Simulation summary

Within ωB97X-D3(BJ), gaseous VO(OEt)3⁻ (doublet, anion of: triethoxooxovanadium) is found to have a shortest V-O distance (center to ligand) of 1.603 Å, a longest V-O distance (center to ligand) of 1.884 Å, a smallest O-V-O angle of 98 degrees and a largest O-V-O angle of 118 degrees.